Calculated properties

Ag2 Pd1 Sn1 (space group P3m1) / PET-OMat-S (machine-learned potential) / polycrystalline shear modulus in the Voigt-Reuss-Hill approximation: 14.41 GPa / Young's modulus E in the Hill approximation: 40.71 GPa / c<sub>11</sub>: 84.01 GPa / c<sub>12</sub>: 65.33 GPa / c<sub>13</sub>: 72.78 GPa / c<sub>33</sub>: 128.9 GPa
Mo2F5 (space group C2/c) / PET-OMat-S (machine-learned potential) (remark: not the ground state) / polycrystalline shear modulus in the Voigt-Reuss-Hill approximation: 15.52 GPa / Young's modulus E in the Hill approximation: 38.49 GPa / highest Gamma-point phonon wavenumber of the calculated cell: 565.5 cm^-1 / Poisson's ratio (Hill): 0.240 / isotropic aggregate V<sub>P</sub>: 3.359 km/s / aggregate shear-wave velocity V<sub>S</sub>: 1.965 km/s
double perovskite Cs<sub>2</sub>AgInF<sub>6</sub> / MACE-MPA-0 (machine-learned potential) / polycrystalline shear modulus in the Voigt-Reuss-Hill approximation: 8.85 GPa / Young's modulus E in the Hill approximation: 24.52 GPa / c<sub>11</sub>: 43.70 GPa / c<sub>12</sub>: 31.20 GPa / c<sub>44</sub>: 11.18 GPa / Poisson's ratio (Hill): 0.385
ordered Ta<sub>0.5</sub>Nb<sub>0.5</sub>O<sub>2</sub> (space group P-42<sub>1</sub>m) / PET-OMat-S (machine-learned potential) / polycrystalline shear modulus in the Voigt-Reuss-Hill approximation: 75.34 GPa / Young's modulus E in the Hill approximation: 203.6 GPa / c<sub>11</sub>: 281.8 GPa / c<sub>12</sub>: 174.8 GPa / c<sub>13</sub>: 211.1 GPa / c<sub>33</sub>: 319.8 GPa
N2 Nb1 Zr1 (space group P-6) / SevenNet-l3i5 (machine-learned potential) / polycrystalline shear modulus in the Voigt-Reuss-Hill approximation: 105.5 GPa / Young's modulus E in the Hill approximation: 278.4 GPa / c<sub>11</sub>: 390.6 GPa / c<sub>12</sub>: 243.8 GPa / c<sub>13</sub>: 133.7 GPa / c<sub>33</sub>: 514.6 GPa
ordered Mg<sub>0.5</sub>Zn<sub>0.5</sub>O (space group P3m1) / AM05 / polycrystalline shear modulus in the Voigt-Reuss-Hill approximation: 41.92 GPa / Young's modulus E in the Hill approximation: 113.4 GPa / c<sub>11</sub>: 205.1 GPa / c<sub>12</sub>: 118.1 GPa / c<sub>13</sub>: 99.15 GPa
TaNb3As2Bi2 (space group Cm) / PET-OMAD-S (machine-learned potential) / polycrystalline shear modulus in the Voigt-Reuss-Hill approximation: 65.17 GPa / Young's modulus E in the Hill approximation: 168.6 GPa
Ag2 Ba1 Se2 (space group I4/mmm) / PET-OMat-S (machine-learned potential) / polycrystalline shear modulus in the Voigt-Reuss-Hill approximation: 17.43 GPa / Young's modulus E in the Hill approximation: 46.56 GPa / c<sub>11</sub>: 81.32 GPa / c<sub>12</sub>: 25.23 GPa / c<sub>13</sub>: 33.79 GPa / c<sub>33</sub>: 77.00 GPa